Computed values

Compound, Space group, System, Method, Result
(11-20) GaAgO2 surface, #156, thickness t = 4.6 Å, LDA, average nearest-neighbor distance 1.899 Å; height difference between the highest and lowest nuclei in the film 3.932 Å; closest atom–atom distance 1.762 Å
(1 1 0) NiFe2 surface, #139, thickness t = 8.8 Å, PBE, average nearest-neighbor distance 2.465 Å; height difference between the highest and lowest nuclei in the film 6.995 Å; closest atom–atom distance 2.448 Å
Ti4ZrN5, #87, "vanadium at the titanium position, 1/16 substitution", PBEsol, electronic density of states near the Fermi level (within about 0.4 eV) 0.426 states/eV per atom
(11-20) ZnHgSeTe surface, #156, thickness t = 8.6 Å, PBEsol, VBM depth below vacuum 5.44 eV